We ran WC on V3Ru4Zn (space group R-3m) (remark: doubtful: it includes the strain energy of another functional's geometry) and found that its formation energy is -0.32 eV/atom.

When FePtSb6 (space group C2/m) is calculated with HSE, the calculated widest gap near the Fermi level is 0.586 eV and the calculated gap between filled and empty levels is 0.586 eV.

We ran HSE on a freestanding sheet of TiMoReS6 and found that its work function is 5.61 eV.

When Ge-site In (In_Ge) in Cu2GeS3 (copper germanium sulphide) (space group Imm2) (1 out of 5) is calculated with r²SCAN, the substitution energy is -0.90 eV.